Computed values

Formula	Space group	Case	Method	Result
Pd3Au3Ga2	P-62m	-	PET-MAD-S 1.6 (machine-learned potential)	bulk modulus 132 GPa
IrCo4Al5 intermetallic	Cmmm	(010) facet, 10.1 Å thick	DFT-r2SCAN	mean distance to the nearest neighbour 2.435 Å; distance between the film's outermost nuclei 8.252 Å; shortest distance between two atoms 2.359 Å
Ti13Si3	Pmm2	As substituting for Si (site 3 of 3), 1 in 6	DFT-HSE06	density of states within about 0.4 eV of the Fermi level 0.577 states/eV per atom
Al5AsSe4	Immm	-	DFT (LDA)	density of states within about 0.4 eV of the Fermi level 0.331 states/eV per atom